Computed values

rhombohedral ordered Mg0.8Zn0.2S0.8Se0.2 (No. 160) by r2SCAN+rVV10 -> electron effective mass m* 0.22 m_0
triclinic Sc2SnSi3O11 (No. 1) by rVV10 -> electron effective mass m* 0.78 m_0